Calculated properties

When tetragonal BaAg₂Si₂ [I4/mmm] is calculated with r²SCAN-L, the cell volume per atom is 22.0 Å^3/atom. When tetragonal Na₂MgGeSe₄ [I4̄] (at 1 gigapascals) is calculated with r²SCAN+rVV10 (remark: doubtful: it relaxed to a cell whose proportions differ from the given one's by over 8%), the calculated electronic band gap is 2.25 eV. When Mg2Si [Fm-3m] (-1% uniaxial strain along [111]) is calculated with DFT (PBEsol), the lowest Γ-point phonon frequency excluding acoustic modes (imaginary reported as negative) is 259.7 1/cm. When Sn4PbTe5 [I4] is calculated with HISS (remark: doubtful: the cell's symmetry or starting geometry may have kept it from a lower structure), the calculated electronic band gap is 0.47 eV. When monoclinic ordered Mg₀.₂₅Zn₀.₇₅Se₀.₂₅Te₀.₅S₀.₂₅ [Pm] is calculated with r2SCAN meta-GGA (remark: without LO-TO splitting), the maximum zone-center phonon frequency (no LO-TO splitting) is 365 1/cm. In experiments on unstrained ZrNi5 (AuBe5 type, F-43m), the band gap is 0 eV (a metal, no gap). We ran HISS on orthorhombic ZrNi₅ [Cmmm] (ε_[010] = -0.8%, uniaxial) and found that its calculated electronic band gap is 0.00 eV. We ran RPA@r²SCAN on RhPt2Mg3 [P4/mmm] and found that its heat of formation is -0.74 eV per atom. We ran MACE-MPA-0+D3(BJ) (machine-learned potential) on tetragonal Sn₂Pb₄SiO₈ [I4̄m2] and found that its heat of formation is -1.70 eV per atom. When orthorhombic Li₃BiSe₄ [Cmmm] is calculated with rev-vdW-DF2, the average DOS within approximately ±0.2 eV of the Fermi level is 0.238 states/eV per atom. When trigonal TaMo₃C₂N₂ [P3m1] is calculated with r2SCAN meta-GGA, the average DOS within approximately ±0.2 eV of the Fermi level is 0.300 states/eV per atom. When orthorhombic Sc₄InAlN₆ [Amm2] is calculated with DFT (PBEsol), the cell volume per atom is 11.0 Å^3/atom. We ran PET-OMat-S (machine-learned potential) on Sr4PbTe5 [I4/mmm] (remark: without LO-TO splitting) and found that its maximum zone-center phonon frequency (no LO-TO splitting) is 133 1/cm.